{"compound": "Ta4N5", "space_group": "I4/m", "system": "B trapped at a vacancy of Ta, B next to 3 N", "method": "r²SCAN", "remark": "not checked against measurements", "binding energy of interstitial B to the vacancy (positive if they attract, without zero-point energy) [eV]": 2.06, "binding energy of interstitial B to the vacancy (positive if they attract, with zero-point energy) [eV]": 2.07}
{"compound": "Ta", "space_group": "#136", "system": "B–vacancy complex, the lowest of the inequivalent Ta sites, B next to 10 Ta", "method": "r2SCAN+rVV10 on rescaled r2SCAN geometries", "remark": "not checked against measurements", "binding energy of interstitial B to the vacancy (positive if they attract, without zero-point energy) [eV]": 1.90, "binding energy of interstitial B to the vacancy (positive if they attract, with zero-point energy from r2SCAN) [eV]": 1.96}